Compound	Symmetry	System	Method	Remark	Surface formation energy [J/m2]
HfPtGe2 (hafnium platinum germanide)	No. 31	(100) face, 3.8 Å thick layer	AM05	doubtful: it includes the strain energy of another functional's geometry	1.43